Computed values

* amorphous HfO2 with 6.7 OH groups/nm², C atom (in C6H18N3Zr; bonded to 3 H and N; one of 6 alike) of the adsorbed product of the step O-H* + Zr(NMe2)4 → O-Zr(NMe2)3* + HNMe2, adsorption density 0.84 nm⁻²: r²SCAN on r²SCAN+rVV10 geometries (remark: one small patch, and a learned potential made the glass; the product may have lower forms) net Bader charge of the carbon atom in the ground state 0.36 e, Bader charge of C with the core hole (hole charge included) -0.76 e, change in adsorbate Bader electron population from the ground state to the core-hole state (overestimates electron transfer) 0.11, initial-state C 1s CLS range over like atoms (max − min) 0.56 eV